At the harmonic transition-state theory on rev-vdW-DF2 level, *Si2H6 → *SiH3SiH2 + *H on Mo(110) predosed with oxygen to 8.0 atoms nm⁻² (slab cell with a surface area of 1.12 nm²) (remark: this method missed its lab check on clean surfaces' barriers; the layer rearranges into a higher form than its reference, and a lower one may exist; an adsorbate has partly split) shows a log10 of the backward rate constant in s⁻¹ (300 °C, per site at unit coverages) of 10.0. At the harmonic transition-state theory on RPBE//rev-vdW-DF2 level, the reaction Ru(EtCp)(dmpd)* + O* → Ru(dmpd)* + cyclo[C(CH2CH3)(O)CHCHCHCH]* on Ru(0001) (dmpd: 2,4-dimethylpentadienyl) (remark: a lower path, on which other bonds change too, may exist; only an estimate, as no saddle converged) shows a log10 of the backward rate constant in s⁻¹ (300 °C, per site at unit coverages) of -9.9. According to harmonic transition-state theory on rev-vdW-DF2, the elementary step SiBr2I2* + * → SiBrI2* + Br* on tetragonal MoSi2(112) with Si termination (remark: this method missed its lab check on barriers; the barrier may be far too high, as the path may not begin at the reactant's lowest pose; the saddle is mainly another motion than the bond's breaking) has a log10 of the backward rate constant in s⁻¹ (300 °C, per site at unit coverages) of -3.2 and a log10 of the reaction probability per collision from the gas (300 °C) of -0.6. According to harmonic transition-state theory on r2SCAN+rVV10//rev-vdW-DF2, the reaction HCN* → CN* + H* on Si/Ti-terminated C54-TiSi2(131) (axes a < b < c) (remark: the same calculation in rev-vdW-DF2 missed its lab check on barriers) has a log10 of the backward rate constant in s⁻¹ (300 °C, per site at unit coverages) of 8.1 and a log10 of the reaction probability per collision from the gas (300 °C) of 0.0. At the harmonic transition-state theory on RPBE//rev-vdW-DF2 level, the reaction SiH3F* → SiH2F* + H* on Rh(111) (remark: it probably has a faster way to split; no saddle was found on the path; a reactant or product has no intact minimum; further bonds break past the saddle) shows a log10 of the backward rate constant in s⁻¹ (300 °C, per site at unit coverages) of 5.8.